Computed values

| compound | symmetry | functional | result |
|---|---|---|---|
| cubic La2TiFeO6 | Fm-3m | PBE | crystallographic density Dx 6.392 g/cm^3; mean nearest-neighbor separation 2.123 Å; cell length a 7.917 Å; average Ti-site bond length (6 nearest neighbors) 1.946 Å |
| α′-Ag3In | Pm-3m | PBE | E_f -0.03 eV per atom |